{"formula": "cubic CsVCl₆", "sg": "F4̄3m", "case": "(110)-oriented surface, d_slab = 17.7 Å", "xc": "BEEF-vdW", "remark": "doubtful: it includes the strain energy of another functional's geometry", "surface energy γ [J/m²]": 0.11}
{"formula": "Sr2GeO4", "sg": "P21/c", "xc": "HISS", "calculated maximum gap around the Fermi energy [eV]": 6.466, "calculated gap between the highest occupied and lowest unoccupied levels [eV]": 6.466}
{"formula": "MoOCl4", "sg": "I4", "case": "Nb substituting for Mo, 1 in 4", "xc": "vdW-DF-cx", "calculated maximum gap around the Fermi energy [eV]": 1.245, "calculated gap between the highest occupied and lowest unoccupied levels [eV]": 0.000}
{"formula": "tetragonal Ni₂HfGe₂", "sg": "I4/mmm", "case": "(100)-oriented surface, d_slab = 7.6 Å", "xc": "DFT (PBEsol)", "surface energy γ [J/m²]": 2.06}
{"formula": "orthorhombic Mg₂ZnSSe₂", "sg": "Cmc2₁", "case": "Se-site Te (Te_Se), 1/16 substitution", "xc": "hybrid DFT (HSE06)", "calculated maximum gap around the Fermi energy [eV]": 3.399, "calculated gap between the highest occupied and lowest unoccupied levels [eV]": 3.399}
{"formula": "monoclinic Al₇P₅As₂", "sg": "Cm", "case": "neutral Al vacancy defect (Vac_Al) (site 1 of 7), 42-atom host supercell, chemical potentials taken from the elemental phases", "xc": "hybrid DFT (HSE06)", "formation energy E_f [eV]": 5.70}
{"formula": "monoclinic Nb₃WV₂C₆", "sg": "Pm", "case": "neutral Nb vacancy defect (Va_Nb) (site 2 of 3), 24-atom host supercell, chemical potentials taken from the elemental phases", "xc": "DFT (PBEsol)", "formation energy E_f [eV]": 4.40}
{"formula": "cubic SnO₂", "sg": "Fd3̄m", "case": "(001)-oriented surface, d_slab = 4.5 Å", "xc": "DFT (r2SCAN)", "surface energy γ [J/m²]": 1.02}
{"formula": "tetragonal YNpSb₂", "sg": "P4/mmm", "case": "(110)-oriented surface, d_slab = 6.1 Å", "xc": "DFT (r2SCAN)", "magnetic moment [μB per atom]": 0.99}
{"formula": "PtNb₂S₆", "case": "two-dimensional (2D) nanosheet", "xc": "MS-B86bl", "remark": "doubtful", "work function [eV]": 5.50}
{"formula": "cubic SrLaCoH₆", "sg": "F4̄3m", "case": "neutral La vacancy defect (Vac_La), 36-site supercell", "xc": "hybrid DFT (HSE06)", "density of states N(E) averaged over approximately EF ± 0.4 eV [states/eV per atom]": 0.091, "spin polarization near the Fermi level [%]": 99.97, "largest atomic spin magnetic moment [μ_B]": 0.952}
{"formula": "Ca2CdBi2", "sg": "Cmc21", "xc": "MACE-MPA-0 (machine-learned potential)", "lowest Γ-point phonon frequency excluding acoustic modes (imaginary reported as negative) [1/cm]": 35.38}